orthorhombic SnZrO4 in No. 65, for T = 600 K | DFT (r2SCAN) | grain-interior phonon thermal conductivity parallel to a at 100 nm grain size: 7.3 W/m-K | κ_L along b in a single 100 nm grain: 8.4 W/m-K | lattice thermal conductivity κ_L of an individual 100 nm crystallite along the c axis: 12 W/m-K
Mn5Si3-type Y5Si3 | DFT (r2SCAN) | electrical resistivity along the a axis at 300 K: 130 μΩ·cm | resistivity ρ_c at T = 300 K: 140 μΩ·cm [measured: resistivity = 102 μΩ cm (293 K)]
SrCu2O3 in Cmmm, at 600 K | DFT (r2SCAN) | κ_lat (a axis): 5.9 W/m-K | κ_L along b: 4.2 W/m-K | lattice part of the thermal conductivity along c: 2.0 W/m-K
orthorhombic Mn3Co2O8 in No. 31, for T = 300 K | r2SCAN+U | grain-interior phonon thermal conductivity parallel to a at 100 nm grain size: 12 W/m-K | κ_L along b in a single 100 nm grain: 12 W/m-K | lattice thermal conductivity κ_L of an individual 100 nm crystallite along the c axis: 5.1 W/m-K
LiCu(SO4)F in C2/c | DFT (r2SCAN) | phonon contribution to the Helmholtz free energy (T = 50 K): 81 meV per atom | phonon contribution to the Helmholtz free energy (T = 100 K): 80 meV per atom | phonon contribution to the Helmholtz free energy (T = 200 K): 70 meV per atom | phonon contribution to the Helmholtz free energy (T = 298 K): 54 meV per atom | phonon contribution to the Helmholtz free energy (T = 600 K): -29 meV per atom | phonon contribution to the Helmholtz free energy (T = 1000 K): -193 meV per atom
rhombohedral Al7GaO12 in No. 148 | DFT (r2SCAN) | hole polaron binding energy (Fröhlich model): 662 meV | large-polaron binding energy for electrons: 171 meV
monoclinic NbMn2Se6 in No. 12 | r2SCAN+rVV10 | phonon contribution to the Helmholtz free energy (T = 50 K): 27 meV per atom | phonon contribution to the Helmholtz free energy (T = 100 K): 22 meV per atom | phonon contribution to the Helmholtz free energy (T = 200 K): 1 meV per atom | phonon contribution to the Helmholtz free energy (T = 298 K): -32 meV per atom | phonon contribution to the Helmholtz free energy (T = 600 K): -176 meV per atom | phonon contribution to the Helmholtz free energy (T = 1000 K): -427 meV per atom
orthorhombic Ba5Te4Se in No. 71, for T = 600 K | r2SCAN+rVV10 | grain-interior phonon thermal conductivity parallel to a at 100 nm grain size: 1.7 W/m-K | κ_L along b in a single 100 nm grain: 1.8 W/m-K | lattice thermal conductivity κ_L of an individual 100 nm crystallite along the c axis: 1.5 W/m-K